First-principles data

Within scalar-relativistic Hartree-Fock, the In–Pb pair (neutral atoms, isolated) (lowest electronic state found, relative to the separate atoms) (remark: not checked against measurements) is found to have an interaction energy at a separation of 0.9 Å of 552.0 eV, an interaction energy at a separation of 1 Å of 355.2 eV and an interaction energy at a separation of 1.1 Å of 230.8 eV.
Within scalar-relativistic ωB97M-V, the Li–F pair (neutral atoms, isolated) (lowest electronic state found, relative to the separate atoms) (remark: not checked against measurements) is found to have an interaction energy at a separation of 0.6 Å of 52.82 eV, an interaction energy at a separation of 0.7 Å of 32.86 eV, an interaction energy at a separation of 0.8 Å of 18.13 eV, an interaction energy at a separation of 0.9 Å of 8.248 eV, an interaction energy at a separation of 1 Å of 2.064 eV and an interaction energy at a separation of 1.1 Å of -1.663 eV.
the S–As pair (neutral atoms, isolated) (lowest electronic state found, relative to the separate atoms) was studied in scalar-relativistic ωB97M-V (remark: not checked against measurements), where its interaction energy at a separation of 1.1 Å equals 57.16 eV, its interaction energy at a separation of 1.2 Å equals 35.81 eV, its interaction energy at a separation of 1.3 Å equals 21.14 eV, its interaction energy at a separation of 1.4 Å equals 11.28 eV, its interaction energy at a separation of 1.5 Å equals 4.834 eV and its interaction energy at a separation of 1.6 Å equals 0.751 eV.
Within scalar-relativistic MP2, the B–O pair (neutral atoms, isolated) (lowest electronic state found, relative to the separate atoms) (remark: not checked against measurements) is found to have an interaction energy at a separation of 0.05 Å of 8368.0 eV, an interaction energy at a separation of 0.07 Å of 5372.3 eV, an interaction energy at a separation of 0.1 Å of 3243.1 eV, an interaction energy at a separation of 0.125 Å of 2299.1 eV, an interaction energy at a separation of 0.15 Å of 1695.5 eV and an interaction energy at a separation of 0.2 Å of 994.7 eV.
Within scalar-relativistic Hartree-Fock, the Ca–I pair (neutral atoms, isolated) (lowest electronic state found, relative to the separate atoms) (remark: not checked against measurements) is found to have an interaction energy at a separation of 0.6 Å of 1055.7 eV, an interaction energy at a separation of 0.7 Å of 634.7 eV, an interaction energy at a separation of 0.8 Å of 409.6 eV, an interaction energy at a separation of 0.9 Å of 277.4 eV, an interaction energy at a separation of 1 Å of 193.4 eV and an interaction energy at a separation of 1.1 Å of 135.1 eV.
the Cr–Kr pair (neutral atoms, isolated) (lowest electronic state found, relative to the separate atoms) was studied in scalar-relativistic PBE0 (remark: not checked against measurements), where its interaction energy at a separation of 0.6 Å equals 824.5 eV, its interaction energy at a separation of 0.7 Å equals 500.1 eV, its interaction energy at a separation of 0.8 Å equals 308.6 eV, its interaction energy at a separation of 0.9 Å equals 192.8 eV, its interaction energy at a separation of 1 Å equals 123.9 eV and its interaction energy at a separation of 1.1 Å equals 81.55 eV.
the Ba–Ir pair (neutral atoms, isolated) (lowest electronic state found, relative to the separate atoms) was studied in scalar-relativistic MP2 (remark: not checked against measurements), where its interaction energy at a separation of 0.45 Å equals 6266.2 eV, its interaction energy at a separation of 0.5 Å equals 4525.8 eV, its interaction energy at a separation of 0.7 Å equals 1446.0 eV, its interaction energy at a separation of 1 Å equals 333.7 eV and its interaction energy at a separation of 1.1 Å equals 207.7 eV.
the Re–Pt pair (neutral atoms, isolated) (lowest electronic state found, relative to the separate atoms) was studied in scalar-relativistic PBE0 (remark: not checked against measurements), where its interaction energy at a separation of 1 Å equals 303.8 eV.
Within scalar-relativistic LDA, an isolated pair of neutral Ge and Pd atoms (lowest electronic state found, relative to the separate atoms) (remark: not checked against measurements) is found to have an interaction energy at a separation of 1.3 Å of 34.92 eV, an interaction energy at a separation of 1.4 Å of 19.68 eV, an interaction energy at a separation of 1.5 Å of 10.12 eV, an interaction energy at a separation of 1.6 Å of 4.127 eV, an interaction energy at a separation of 1.8 Å of -1.852 eV and an interaction energy at a separation of 2 Å of -3.831 eV.
an isolated pair of neutral Mn and Tl atoms (lowest electronic state found, relative to the separate atoms) was studied in scalar-relativistic r2SCAN (remark: not checked against measurements), where its interaction energy at a separation of 0.7 Å equals 777.8 eV, its interaction energy at a separation of 0.8 Å equals 457.3 eV and its interaction energy at a separation of 0.9 Å equals 282.7 eV.
the Fe–Pt pair (neutral atoms, isolated) (lowest electronic state found, relative to the separate atoms) was studied in scalar-relativistic ωB97M-V (remark: not checked against measurements; lacks spin-orbit coupling, which matters here), where its interaction energy at a separation of 1.6 Å equals 6.267 eV, its interaction energy at a separation of 1.8 Å equals 0.268 eV and its interaction energy at a separation of 2 Å equals -1.923 eV.
Within scalar-relativistic Hartree-Fock, an isolated pair of neutral Be and Pb atoms (lowest electronic state found, relative to the separate atoms) (remark: not checked against measurements; lacks spin-orbit coupling, which matters here) is found to have an interaction energy at a separation of 1.4 Å of 12.27 eV, an interaction energy at a separation of 1.5 Å of 8.375 eV, an interaction energy at a separation of 1.6 Å of 5.574 eV, an interaction energy at a separation of 1.8 Å of 2.147 eV, an interaction energy at a separation of 2 Å of 0.475 eV and an interaction energy at a separation of 2.2 Å of -0.264 eV.
the Sc–Nb pair (neutral atoms, isolated) (lowest electronic state found, relative to the separate atoms) was studied in scalar-relativistic r2SCAN (remark: not checked against measurements), where its interaction energy at a separation of 2 Å equals -1.689 eV.
Within scalar-relativistic ωB97M-V, the Be–Cr pair (neutral atoms, isolated) (lowest electronic state found, relative to the separate atoms) (remark: not checked against measurements) is found to have an interaction energy at a separation of 2.2 Å of -0.414 eV.
the Li–Re pair (neutral atoms, isolated) (lowest electronic state found, relative to the separate atoms) was studied in scalar-relativistic Hartree-Fock (remark: not checked against measurements), where its interaction energy at a separation of 0.4 Å equals 707.9 eV, its interaction energy at a separation of 0.45 Å equals 508.7 eV, its interaction energy at a separation of 0.5 Å equals 372.5 eV and its interaction energy at a separation of 0.6 Å equals 211.0 eV.
Within scalar-relativistic PBE0, the Al–Ru pair (neutral atoms, isolated) (lowest electronic state found, relative to the separate atoms) (remark: not checked against measurements) is found to have an interaction energy at a separation of 1.1 Å of 59.16 eV, an interaction energy at a separation of 1.2 Å of 36.93 eV, an interaction energy at a separation of 1.3 Å of 22.96 eV, an interaction energy at a separation of 1.4 Å of 13.75 eV, an interaction energy at a separation of 1.5 Å of 7.684 eV and an interaction energy at a separation of 1.6 Å of 3.784 eV.
the Si–Ti pair (neutral atoms, isolated) (lowest electronic state found, relative to the separate atoms) was studied in scalar-relativistic Hartree-Fock (remark: not checked against measurements), where its interaction energy at a separation of 1.6 Å equals 7.016 eV, its interaction energy at a separation of 1.8 Å equals 3.473 eV and its interaction energy at a separation of 2 Å equals 1.424 eV.
the Sc–Pd pair (neutral atoms, isolated) (lowest electronic state found, relative to the separate atoms) was studied in scalar-relativistic CCSD(T) (remark: not checked against measurements), where its interaction energy at a separation of 0.7 Å equals 541.2 eV, its interaction energy at a separation of 0.8 Å equals 310.6 eV, its interaction energy at a separation of 0.9 Å equals 184.7 eV, its interaction energy at a separation of 1 Å equals 112.8 eV, its interaction energy at a separation of 1.1 Å equals 69.62 eV and its interaction energy at a separation of 1.2 Å equals 42.63 eV.
Within scalar-relativistic LDA, the Cl–Cs pair (neutral atoms, isolated) (lowest electronic state found, relative to the separate atoms) (remark: not checked against measurements) is found to have an interaction energy at a separation of 0.25 Å of 9607.4 eV, an interaction energy at a separation of 0.3 Å of 6344.8 eV, an interaction energy at a separation of 0.35 Å of 4272.5 eV, an interaction energy at a separation of 0.4 Å of 2996.4 eV, an interaction energy at a separation of 0.45 Å of 2180.3 eV and an interaction energy at a separation of 0.5 Å of 1636.8 eV.
Within scalar-relativistic PBE0, the B–Ba pair (neutral atoms, isolated) (lowest electronic state found, relative to the separate atoms) (remark: not checked against measurements) is found to have an interaction energy at a separation of 1.6 Å of 4.364 eV, an interaction energy at a separation of 1.8 Å of 1.127 eV, an interaction energy at a separation of 2 Å of -0.450 eV and an interaction energy at a separation of 2.2 Å of -1.362 eV.
the Ar–Lu pair (neutral atoms, isolated) (lowest electronic state found, relative to the separate atoms) was studied in scalar-relativistic r2SCAN (remark: not checked against measurements), where its interaction energy at a separation of 0.7 Å equals 553.1 eV, its interaction energy at a separation of 0.8 Å equals 340.3 eV, its interaction energy at a separation of 0.9 Å equals 213.7 eV, its interaction energy at a separation of 1 Å equals 137.8 eV, its interaction energy at a separation of 1.1 Å equals 91.74 eV and its interaction energy at a separation of 1.2 Å equals 62.13 eV.
the Ca–Ti pair (neutral atoms, isolated) (lowest electronic state found, relative to the separate atoms) was studied in scalar-relativistic LDA (remark: not checked against measurements), where its interaction energy at a separation of 1.8 Å equals 1.108 eV, its interaction energy at a separation of 2 Å equals -0.320 eV, its interaction energy at a separation of 2.2 Å equals -0.930 eV and its interaction energy at a separation of 2.4 Å equals -1.176 eV.
Within scalar-relativistic PBE0, the Cl–Ti pair (neutral atoms, isolated) (lowest electronic state found, relative to the separate atoms) (remark: not checked against measurements) is found to have an interaction energy at a separation of 1.8 Å of -2.241 eV and an interaction energy at a separation of 2 Å of -4.067 eV.
an isolated pair of neutral N and Ga atoms (lowest electronic state found, relative to the separate atoms) was studied in scalar-relativistic ωB97M-V (remark: not checked against measurements), where its interaction energy at a separation of 0.9 Å equals 49.39 eV, its interaction energy at a separation of 1 Å equals 29.49 eV, its interaction energy at a separation of 1.1 Å equals 16.93 eV, its interaction energy at a separation of 1.2 Å equals 9.094 eV, its interaction energy at a separation of 1.3 Å equals 4.344 eV and its interaction energy at a separation of 1.4 Å equals 1.596 eV.